HfO2, polar orthorhombic phase (Pca21), (001) film, biaxial strain ε = +1%, uniform switching, tetragonal pathway
functional: HSE06 on r²SCAN+rVV10 geometries
remark: not checked against measurements
energy barrier to polarisation reversal, ΔE_b: 83.3 meV per formula unit

polar orthorhombic (Pca21) ZrO2 with Y on 6.25% of the cation sites and compensating vacancies on 1.56% of the O sites, (111) film at -3% biaxial strain, one quasi-random Zr30Y2O63 cell, uniform polarization reversal through the tetragonal structure
functional: r²SCAN
remark: not checked against measurements
energy barrier to polarisation reversal, ΔE_b: 18.1 meV per formula unit
energy difference between the reversed and initial states at fixed dopant positions: 15.0 meV per formula unit
P_s along c (ΔP/2): 47.5 μC cm⁻²